{"formula": "InGaZnO4 with an amorphous structure", "case": "O atom (bonded to 1 In, 1 Ga and 2 Zn; 3.25 Å from the defect) at an O vacancy holding two H (charge 0; as one H on metal and a hydroxyl; the missing O was bonded to 3 In; nearest metals In at 2.0 Å, In at 2.1 Å, In at 2.3 Å, Zn at 3.0 Å and Zn at 3.2 Å)", "xc": "HSE06 on r2SCAN geometries", "remark": "such values missed their lab check; a learned potential made the glass; it may ionize in a larger cell; includes a lasting rearrangement of the glass", "¹⁷O quadrupole coupling C_Q (eQV_zz/h) [MHz]": 1.70}